Computed values

crystal & symmetry & theory & remark & E(α = 1 μm⁻¹) [eV] \\
\hline
orthorhombic Y2W3O12 & Pbcn & r²SCAN with independent particles and HSE06's gap, where absorption reaches 1 per μm & by direct transitions alone, 0.10 eV above the indirect gap & 6.27 \\